Computed values

When TiF4 on Si-terminated C54 TiSi2(111) with 17.6 preadsorbed H atoms per nm² (1.36 nm² of surface per periodic cell) is calculated with rev-vdW-DF2 (remark: the surface itself rearranges; the layer has a lower arrangement that the search missed; the search may have missed a lower arrangement of the layer; may include a further rebuilding of the surface), the Ti-F bond length within the adsorbate is 1.76 Å.